[DFT-r2SCAN] ScHf2NbC4 (space group P2/m): field gradient Vzz (Sc) = -0.52 ×10²¹ V/m², field gradient's asymmetry (Sc) = 0.68, quadrupole coupling size (Sc) = 2.75 MHz, highest NQR line (Sc) = 0.562 MHz, field gradient Vzz (Nb) = -3.38 ×10²¹ V/m², field gradient's asymmetry (Nb) = 0.64
[DFT-r2SCAN] tetragonal Y2PdZn3Al4 (space group #115): electrons per atom (filled shells, Al 3p) = 2.7, band centre from the Fermi level (filled shells, Al 3p) = -3.02 eV
[DFT-r2SCAN] tetragonal Ta5B2P (space group #140): reflectance (450 nm) = 48 %, reflectance (550 nm) = 52 %, reflectance (633 nm) = 53 %, reflectance (650 nm) = 53 %
[DFT-r2SCAN] tetragonal CaRh2Zn2 (space group #127): width of hyperbolic range = 0.00 eV, mean interband ε2 from 800 to 2500 nm = 32
[DFT-r2SCAN] monoclinic Hf3Ni2Pd2As4 (space group #6): states at the Fermi level = 0.096 per eV per atom
[DFT-HSE06] triclinic KIn2TiBr6 (space group #2): sizes of the largest moments within atomic spheres (Ti) = 0.86 μB
[DFT-r2SCAN] Mg3Au (space group P-3c1): mean Bader basin volume (Mg) = 7.8 Å³, mean Bader basin volume (Au) = 56.1 Å³
[DFT-r2SCAN] UIrGe (space group Pnma): net magnetic moment = 0.00 μB per atom
[DFT-r2SCAN] orthorhombic Cu2MnSiSe4 (space group #31): band centre from the valence band top (filled shells, Se 4p) = -3.79 eV
[r2SCAN+U] monoclinic Ca2HfMoO6 (space group #14): mean Bader charge (Ca) = 1.60 e, mean Bader charge (Hf) = 2.66 e, mean Bader charge (Mo) = 2.36 e, mean Bader charge (O) = -1.37 e
[DFT-r2SCAN] orthorhombic TbNiGa2 (space group #63): states at the Fermi level = 0.37 per eV per atom
[r2SCAN+rVV10] trigonal RbNaPaBr6 (space group #163): site moments (Pa) = 0.97 μB
[DFT-r2SCAN] orthorhombic HfVMo (space group #74): resistivity times mean free path along worst axis = 13.3 ×10⁻¹⁶ Ω m²
[DFT-r2SCAN] tetragonal BaRh4B4 (space group #86): states at the Fermi level per eV per atom of its element (Ba 5d) = 0.37, states at the Fermi level per eV per atom of its element (Rh 4d) = 0.68, states at the Fermi level per eV per atom of its element (B 2p) = 0.28
[DFT-r2SCAN] cubic K3BiO3 (space group #217): theoretical least direct gap = 3.37 eV, theoretical band gap with spin-orbit coupling = 3.21 eV
[DFT-HSE06] rhombohedral NbSeBr (space group #160): sizes of the largest moments within atomic spheres (Nb) = 0.49 μB
[DFT-r2SCAN] orthorhombic Hf2WO4(PO4)2 (space group #60): cohesive energy with spin-orbit coupling = 6.48 eV/atom
[DFT-r2SCAN] tetragonal MoCrRh2 (space group #139): colour CIELAB (L*) = 85, colour CIELAB (a*) = -2, colour CIELAB (b*) = -2, colour CIELAB (C*) = 2
[r2SCAN+rVV10] RhF4 (space group Cmmm): mean Bader basin volume (Rh) = 10.7 Å³, mean Bader basin volume (F) = 12.7 Å³
[r2SCAN+rVV10] rhombohedral GaNb4Te8 (space group #160): nearest neighbours (Ga–Te) = 2.63 Å, nearest neighbours (Nb–Te) = 2.71 Å
[DFT-r2SCAN] monoclinic Li4SnSiO6 (space group #5): volume = 8.8 Å³ per atom
[DFT-r2SCAN] tetragonal ZrTiRh2 (space group #123): formation energy = -0.82 eV per atom
[r2SCAN+U] AcMnO4 (space group I41/amd): nearest neighbours (Mn–O) = 1.69 Å, nearest neighbours (Ac–O) = 2.56 Å
[r2SCAN+rVV10 shifted to the HSE06 gap] monoclinic RbNaYCl5 (space group #15): refractive index at 589 nm (along c) = 1.62, refractive index at 589 nm (perpendicular to the bc plane) = 1.64, refractive index at 589 nm (along b) = 1.64